DFT results

wurtzite-derived BeCN2 by the RPA on formation and cohesion (on r2SCAN's orbitals) → formation energy by the RPA -0.45 eV per atom, cohesive energy by the RPA 5.41 eV per atom
TiCuSi (Pnma) by the RPA on formation and cohesion (on r2SCAN's orbitals) (remark: from hcp Ti) → formation energy by the RPA -0.49 eV per atom